Formula & Symmetry & Method & net magnetic moment μ [μB/atom] \\
\hline
EuSnN2 & P3m1 & DFT-PBE & 1.66 \\